First-principles data

C16H16N2O3 [P-1] by r²SCAN+rVV10 → C 2p electron count per atom (filled states) 2.7, occupied C 2p band center relative to the valence band maximum -5.50 eV, H 1s electron count per atom (filled states) 0.7, occupied H 1s band center relative to the valence band maximum -5.95 eV, O 2p electron count per atom (filled states) 4.5, occupied O 2p band center relative to the valence band maximum -3.87 eV
rhombohedral Rb2TlAsF6 [R3, rhombohedral] by r²SCAN → minimum arsenic–fluorine bond distance d_min 1.82 Å, minimum thallium–fluorine bond distance d_min 2.47 Å, minimum rubidium–fluorine bond distance d_min 2.75 Å